{"formula": "WPdNi2Ge2", "sg": "P4mm", "xc": "SevenNet-0 (machine-learned potential)", "cell volume per atom [Å³ per atom]": 14}
{"formula": "ordered GaP0.2As0.8", "sg": "Imm2", "lab value": "GaP0.2As0.8 (alloy, F-43m): thermal conductivity = 0.2 W/(cm K) (polycrystal, 273 K, Te-, Se- or Si-doped, n = 2-4e18 cm-3)", "xc": "r2SCAN meta-GGA", "lowest optical phonon frequency at Γ (imaginary shown as negative) [cm⁻¹]": 68.73, "average lattice thermal conductivity at 300 K [W/mK]": 32.71, "Tr(κL)/3 at 300 K with zero isotopic mass variance [W/mK]": 33.32}